r²SCAN+rVV10 predicts that marcasite-type osmium ditelluride has a crystal density of 10.73 g cm⁻³, a formation energy with respect to competing phases of -153 meV atom⁻¹ and an E$_{coh}$ of 4.69 eV/atom.
r2SCAN meta-GGA predicts that HgO$_3$V in P$\bar{1}$, #2 has a crystal density of 6.74 g cm⁻³, a formation energy with respect to competing phases of -35 meV atom⁻¹ and an E$_{coh}$ of 4.62 eV/atom.
r2SCAN meta-GGA gives Al$_3$Cu$_9$Ge in P6$_3$/m, #176 a crystal density of 7.50 g cm⁻³, a formation energy with respect to competing phases of 37 meV atom⁻¹, an E$_{coh}$ of 3.97 eV/atom and a DOS(E$_F$) of 0.24 per eV per atom.
r2SCAN meta-GGA gives C40 molybdenum disilicide a crystal density of 6.33 g cm⁻³, a formation energy with respect to competing phases of 30 meV atom⁻¹ and an E$_{coh}$ of 5.43 eV/atom. In experiments on MoSi2 (P6222), the density is 6.32 g/cm³ (β, CrSi2 type).
r2SCAN meta-GGA gives Ga$_4$N$_{12}$P$_3$SbSi$_3$ in P$\bar{4}$3n, #218 a crystal density of 4.27 g cm⁻³, a formation energy with respect to competing phases of -21 meV atom⁻¹ and an E$_{coh}$ of 4.99 eV/atom.
r2SCAN meta-GGA predicts that BiCuSeTe in R3m, #160 has a crystal density of 7.14 g cm⁻³ and a formation energy with respect to competing phases of 49 meV atom⁻¹.
r2SCAN meta-GGA predicts that CInSc$_2$ MAX phase has a crystal density of 4.85 g cm⁻³, an E$_{coh}$ of 5.20 eV/atom and a DOS(E$_F$) of 0.26 per eV per atom.
r²SCAN+U+rVV10 predicts that BCCuF$_4$O$_2$ in C2, #5 has a crystal density of 2.33 g cm⁻³ and a formation energy with respect to competing phases of 84 meV atom⁻¹.
r2SCAN meta-GGA gives Ti3Po2O10 in P1 a crystal density of 6.47 g cm⁻³, a formation energy with respect to competing phases of 74 meV atom⁻¹ and an E$_{coh}$ of 5.48 eV/atom.
r2SCAN meta-GGA predicts that CuZnSe2 in P3m1 has a crystal density of 5.57 g cm⁻³, a formation energy with respect to competing phases of 20 meV atom⁻¹, an E$_{coh}$ of 3.11 eV/atom and a DOS(E$_F$) of 0.42 per eV per atom.
r2SCAN meta-GGA predicts that Ag$_2$Mg$_5$Sb$_4$ in Cmm2, #35 has a crystal density of 4.73 g cm⁻³ and an E$_{coh}$ of 2.57 eV/atom.
r²SCAN+U gives Mn$_2$O$_7$Sm$_2$ in Fd$\bar{3}$m, #227 a crystal density of 6.80 g cm⁻³ and a formation energy with respect to competing phases of -8 meV atom⁻¹.
r2SCAN meta-GGA predicts that Mn$_4$O$_8$Rb in C2/m, #12 has a crystal density of 5.10 g cm⁻³, a formation energy with respect to competing phases of 9 meV atom⁻¹, an E$_{coh}$ of 4.87 eV/atom and a DOS(E$_F$) of 0.24 per eV per atom.
r2SCAN meta-GGA predicts that Nb$_6$Zr in R$\bar{3}$, #148 has a crystal density of 8.26 g cm⁻³, a formation energy with respect to competing phases of 53 meV atom⁻¹, an E$_{coh}$ of 6.27 eV/atom and a DOS(E$_F$) of 1.47 per eV per atom.
r2SCAN meta-GGA predicts that Ce$_2$O$_2$Se (cerium oxyselenide) in P$\bar{3}$m1, #164 has a crystal density of 6.51 g cm⁻³, a formation energy with respect to competing phases of -87 meV atom⁻¹ and an E$_{coh}$ of 6.55 eV/atom.
r2SCAN meta-GGA gives MoTi$_3$Zn in I4mm, #107 a crystal density of 6.35 g cm⁻³, a formation energy with respect to competing phases of 36 meV atom⁻¹, an E$_{coh}$ of 4.37 eV/atom and a DOS(E$_F$) of 1.28 per eV per atom.